DFT results

We ran r2SCAN+D3(BJ) on rhombohedral CdHg₃ZnTe₅(112̄0) surface [R3m] (4.5 Å slab) and found that its EA is 3.49 eV. We ran HISS on monoclinic In₃Ga₂P₄Sb(010) surface [Cm] (8.2 Å slab) and found that its EA is 3.76 eV. When fluorite CaF₂(311) surface (4.9 Å slab) is calculated with r2SCAN+D4, the EA is 0.93 eV. We ran DFT (PBEsol) on a (11-20) film of MgTi₃O₆ (approximately 8 Å thick, indexed in the ordered unit cell, with C on the outermost O sites) and found that its EA is 4.69 eV. When monoclinic BaTiO₃(001) surface [C2/m] (12.1 Å slab) is calculated with hybrid DFT (HSE06), the EA is 1.93 eV. As measured, BaTiO3 (P4mm) has an electron affinity of 3.82 eV. We ran DFT (r2SCAN) on orthorhombic MgZn₂S₂Te(100) surface [Imm2] (8.0 Å slab) and found that its EA is 3.24 eV. When the (010) surface of LiCaGaN2 [P21/c] (10.3 Å film) is calculated with hybrid DFT (HSE06), the EA is 1.73 eV. We ran DFT (r2SCAN) on the (11-20) surface of La2Pt2SbP [P3m1] (4.4 Å film) and found that its EA is 2.89 eV. We ran SG4 on monoclinic Cs₂BaI₄(010) surface [C2/m] (5.1 Å slab) and found that its EA is 1.82 eV. When a sheet of trigonal CdI₂ [P3̄m1] (thickness of 3 layers) is calculated with rVV10, the EA is 4.30 eV. When orthorhombic LaO₂(010) surface [Amm2] (7.4 Å slab) is calculated with TM, the EA is 2.17 eV. We ran hybrid DFT (HSE06) on the (010) surface of Ga2AlAsTe3 [Cm] (8.2 Å film) and found that its EA is 3.92 eV. We ran hybrid DFT (HSE06) on trigonal Mg₂PbS₃(112̄0) surface [P3̄m1] (5.7 Å slab) and found that its EA is 3.94 eV. We ran HISS on cubic Rb₂MnI₆(111) surface [Fm3̄m] (12.8 Å slab) and found that its EA is 6.09 eV. When orthorhombic Cd₄ZnS₄Se(010) surface [Imm2] (8.1 Å slab) is calculated with vdW-DF-C09, the EA is 4.04 eV. We ran rMS-RPBEl on monoclinic RbAgS₃(001) surface [C2/c] (14.0 Å slab) and found that its EA is 2.44 eV.